Calculated properties

* HfSnGe2O8 (I-4, #82): MACE-MPA-0 (machine-learned potential) (remark: without LO-TO splitting) top optical phonon 741 cm-1
* GeAs2CSe5 (P3m1, #156): HSE06 (remark: doubtful: the step to a band edge, which was taken from another method's bands, may not hold here) theoretical smallest direct gap 0.243 eV
* rock-salt NaCl (Fm-3m, #225): PBEsol theoretical smallest direct gap 5.057 eV; vs experiment: band gap 9.0 eV
* Sr2HfTiO6 (Amm2, #38), [001]–[100] shear strain: +1.5%: r²SCAN energy relative to the unstrained cell 0.862 meV/atom, shear stress 1.409 GPa